First-principles data

Cu(P(CH3)3)Cp adsorbed on Al/Cu-terminated η2-CuAl(001) (axes b < c < a); rev-vdW-DF2; zero-point energy change on adsorption: 0 eV; net Bader charge on the adsorbate: -0.71 e; work function change on adsorption (one adsorbate per 1.48 nm²): -0.70 eV; highest harmonic wavenumber of the adsorbate: 3143 cm-1
AlClI(ads) → AlCl(ads) + I(ads) on Al-terminated Ni2Al3(10-11); r2SCAN+rVV10//rev-vdW-DF2 (remark: the same calculation in rev-vdW-DF2 missed its lab check); activation barrier from the adsorbed reactant: 0.02 eV